| Formula | Symmetry | Case | Theory | Calculated band gap [eV] |
|---|---|---|---|---|
| VCu3SeS3 | R3m | +2.25% biaxial strain in the (0001) plane | GGA-PBEsol | 0.94 |
| ordered MoSe0.5S1.5 | - | 2D sheet, -0.8% uniaxial strain along a shortest lattice vector | HSE06@PBE | 2.27 |